crystal	symmetry	theory	result
tetragonal YSc2MgC	#123	r2SCAN	wavelength of the dip in reflectivity 420 nm; reflectance R(λ_dip) 42 %
Mg3ZrPt2	Pmc21	r2SCAN	elastic tensor component C11 127 GPa; elastic tensor component C12 86.4 GPa; elastic tensor component C13 92.9 GPa; elastic tensor component C22 151 GPa; elastic tensor component C23 67.7 GPa; elastic tensor component C33 123 GPa
monoclinic Ac2NiRhO6	#14	r²SCAN+U shifted to the HSE06 gap	static refractive index n(0) 2.56; electronic part of the relative permittivity (εel) 6.58; optical constant n at 589 nm 2.64; long-wavelength birefringence 0.129; double refraction for 589 nm light 1.720; direct-transition absorption onset at α = 1 × 10⁴ cm⁻¹ 1.69 eV
monoclinic MnZr2TaO8	#12	HSE06	calculated Eg (direct) 2.97 eV; calculated band gap including spin-orbit coupling 2.69 eV